With SevenNet-l3i5 (machine-learned potential), we obtain for the neutral oxygen vacancy (site 2 of 2) in Li2TaNbO6 (space group #146) (40-atom simulation cell, with respect to the elemental phases) a defect formation energy of 5.30 eV.